First-principles data

Crystal & Symmetry & Method & Result \\
\hline
R-3m Bi2Te3(0001) on Fm-3m Na2Se(111) & - & r2SCAN+rVV10 with HSE06 band edges & Ev(Bi2Te3) - Ev(Na2Se) -0.17 eV; Ec(Bi2Te3) - Ec(Na2Se) -3.03 eV \\
BaHg2Tl2 & P42/mnm & DFT-r2SCAN & thallium electric field gradient (EFG) asymmetry parameter 0.04 \\